We ran PBEsol on Zn4AuZr (#191) (ε_biax = +1.6% in the (11-20) plane, all other strains zero) and found that its density of states within about 0.2 eV of the Fermi level is 0.412 states/eV per atom, its energy relative to the unstrained cell is 6.815 meV/atom and its mean in-plane stress, positive in tension is 4.146 GPa.

When Mn2CoSn (F-43m) is calculated with PBEsol (remark: doubtful), the density of states within about 0.2 eV of the Fermi level is 1.067 states/eV per atom, the mean Fermi velocity is 1.026 10⁵ m/s, the spin polarisation near the Fermi level is 85.73 % and the largest spin moment on one atom is 2.970 μB.